MgCrO₄ (magnesium chromium oxide) (space group Cmcm, no. 63) by r²SCAN => magnetization M 0.0 μB per atom
Li-Ag-Bi compound Li₅AgBi₂ (space group P-4m2, no. 115) by GGA-PBE => magnetization M 0.0 μB per atom
FrLaS₂ (francium lanthanum sulfide) (space group P6₃/mmc, no. 194) by r2SCAN+rVV10 => magnetization M 0.0 μB per atom
Sc₂Te₃ (scandium telluride) (space group R-3m, no. 166) by r2SCAN+rVV10 => magnetization M 0.0 μB per atom
Sr₂ScTaO₆ (strontium scandium tantalum oxide) (space group I4/m, no. 87) by r²SCAN => magnetization M 0.0 μB per atom
RbKCl (rubidium potassium chloride) (space group P4/nmm, no. 129) by r2SCAN+rVV10 => magnetization M 0.0 μB per atom
Gd-Sc-Sn compound Gd₃Sc₂Sn₃ (space group P6₃/mcm, no. 193) by r²SCAN => magnetization M 3.0 μB per atom
Ta-Mn-Pt-Sn compound TaMnPt₂Sn₂ (space group P-4m2, no. 115) by r²SCAN => magnetization M 0.7 μB per atom
YbNi2Ge2 (space group I4/mmm) by r²SCAN => magnetization M 0.0 μB per atom
NbNS (space group Pmmn, no. 59) by r²SCAN => magnetization M 0.0 μB per atom
TlTaS₃ (thallium tantalum sulfide) (space group R3m, no. 160) by r²SCAN => magnetization M 0.0 μB per atom
Fe₂VBr₆ (iron vanadium bromide) (space group P2/m, no. 10) by r2SCAN+rVV10 (remark: the magnetic order is undecided) => magnetization M 1.2 μB per atom
LiCu₂O₃ (lithium copper oxide) (space group Immm, no. 71) by r²SCAN => magnetization M 0.0 μB per atom
La₂PtN₂ (lanthanum platinum nitride) (space group I4/mmm, no. 139) by HSE06 => magnetization M 0.0 μB per atom
Ni₇Si₄P₈ (space group C2/m, no. 12) by GGA-PBE => magnetization M 0.0 μB per atom
Tl₂V₂Br₅F (space group P-1, no. 2) by r2SCAN+U+rVV10 => magnetization M 0.0 μB per atom
Ti₃NiB₂ (titanium nickel boride) (space group Amm2, no. 38) by GGA-PBE => magnetization M 0.0 μB per atom
Rb₃Fe₂Cl₉ (rubidium iron chloride) (space group P6₃mc, no. 186) by HSE06+D3 => magnetization M 0.0 μB per atom
AgSrSF (space group P4/nmm) by r²SCAN => magnetization M 0.0 μB per atom
K₃CrF₆ (potassium chromium fluoride) (space group R-3, no. 148) by r2SCAN+U => magnetization M 0.3 μB per atom
ordered KMg₀.₅Hg₀.₅As (space group Ibam, no. 72) by HSEsol => magnetization M 0.0 μB per atom
Li₂NiIO₆ (space group R3, no. 146) by r2SCAN+U (remark: the magnetic order is undecided) => magnetization M 0.1 μB per atom
Ag₂WSe₄ (silver tungsten selenide) (space group I-4, no. 82) by r2SCAN+rVV10 => magnetization M 0.0 μB per atom
Ni₃Ti₂O₈ (nickel titanium oxide) (space group C2/m, no. 12) by r2SCAN+U => magnetization M 0.0 μB per atom